DFT results

1. Ir(cyclo[C(CH2)CHCHCHCH])* on Ir(111): optB88-vdW//rev-vdW-DF2 (remark: the same calculation in rev-vdW-DF2 missed its lab check) formation energy (against Ir(s), CH4(g) and H2(g)) 5.85 eV